When monoclinic Li8Ca2As3P [Pm] is calculated with optB88-vdW (remark: doubtful: it includes the strain energy of another functional's geometry), the energy of mixing from CaLi4P2 and CaLi4As2 in the R-3m structure is 2.010 meV/atom.